Simulation summary

PBEsol predicts that BaTiO3 (perovskite, 8 f.u. cell, 6 Ca in place of Ba) (single SQS, relaxed to zero stress) (remark: not checked against measurements; the perovskite cell's tilts and polarity may come from its cation order) has an energy of formation from the perovskites, 0.25 BaTiO3 + 0.75 CaTiO3 of 109.2 meV per formula unit.